| Formula | Symmetry | System | Functional | Remark | Formation enthalpy [eV] |
|---|---|---|---|---|---|
| In<sub>2</sub>Ga<sub>5</sub>As<sub>7</sub> | P1 | neutral In-on-As antisite (site 2 of 7), pure-element reservoirs, 28-atom supercell | DFT (r2SCAN) | doubtful: it includes the strain energy of another functional's geometry | 2.20 |
| CuAu-ordered Ga2SbAs | P-4m2 | neutral Ga vacancy, 32-atom cell, from the pure elements | revPBE | doubtful: it includes the strain energy of another functional's geometry | 2.19 |
| NaLiTa<sub>2</sub>O<sub>6</sub> | R3 | neutral Li-on-Na antisite, pure-element reservoirs, 40-atom supercell | WC | doubtful: it includes the strain energy of another functional's geometry | -0.11 |
| Ge3Si3N8 | Cc | neutral Si vacancy (site 1 of 3), 28-atom cell, from the pure elements | MS2 | doubtful: it includes the strain energy of another functional's geometry | 10.85 |
| Sc<sub>3</sub>Y<sub>2</sub>N<sub>5</sub> | I4/mmm | neutral vacant Sc site (site 2 of 2), pure-element reservoirs, 50-atom supercell | PET-OMat-S+D3(BJ) (machine-learned potential) | - | 8.97 |
| In4Se3S | P3m1 | neutral Se vacancy (site 1 of 3), 32-atom cell, from the pure elements | PBE+D3(BJ) | - | 2.24 |
| ordered Ta<sub>0.5</sub>Nb<sub>0.5</sub>P<sub>2</sub> | Cm | neutral interstitial N, pure-element reservoirs, 36-atom supercell | TPSS | doubtful: it includes the strain energy of another functional's geometry | 2.54 |
| α-GeTe | R3m | neutral Ge interstitial, under -1.6% of biaxial strain in the (0001) plane, 32-atom cell, Te-rich | PET-OMAD-S (machine-learned potential) | - | 1.96 |